[r2SCAN] N dopant at the O site of amorphous In-Zn-O with cation ratio In:Zn = 1:5, at an O position whose bonds to Zn were 1.95, 1.96, 1.96 and 2.01 Å long before the defect was created (remark: a learned potential made the glass; not checked against measurements, and a related check on crystals missed; one site in one model): transition level above valence band (+1/-1) = 0.44 eV